Simulation summary

Task: estimate the r2SCAN result for neutral interstitial oxygen in Sr$_3$Ca$_2$Sb$_3$ [P6$_3$/mcm, hexagonal] (32-atom supercell).
Answer: D(E) averaged from about 0.4 eV below to about 0.4 eV above E$_F$ 0.210 states/eV per atom

Q: What does PBEsol give for neutral interstitial hydrogen in ordered Mg$_{0.5}$Zn$_{0.5}$Ga$_3$ [P4/mmm, tetragonal] (32-atom supercell)?
A: The D(E) averaged from about 0.4 eV below to about 0.4 eV above E$_F$ is 0.349 states/eV per atom.